DFT results

| Formula | Space group | System | Theory | RPBE reaction energy for formation from the competing phases [meV per atom] |
|---|---|---|---|---|
| BeMnO2 | P-4m2 | compare: mixture | RPBE against the same mixture | 36 |
| CsLa2I5 | I4/mcm | compare: mixture | RPBE against the same mixture | 44 |
| CaZrTeO6 | #149 | compare: mixture | RPBE against the same mixture | 19 |
| Mo2GaC MAX phase | #194 | compare: mixture | RPBE against the same mixture | -1 |
| LiMgSbO4 | C2/m | compare: mixture | RPBE against the same mixture | 29 |
| Cs4SrCl6 | #167 | compare: mixture | RPBE against the same mixture | -69 |
| HfCo3B2 | #191 | compare: mixture | RPBE against the same mixture | -53 |
| KNiBr3 | #194 | compare: mixture | RPBE against the same mixture | 30 |
| TlLu(PO4)2 | #12 | compare: mixture | RPBE against the same mixture | 11 |
| YPdAs | #189 | compare: mixture | RPBE against the same mixture | -14 |
| Cs2Hf4O9 | #12 | compare: mixture | RPBE against the same mixture | 39 |
| TaCo2Ni7 | #129 | compare: mixture | RPBE against the same mixture relaxed again | 27 |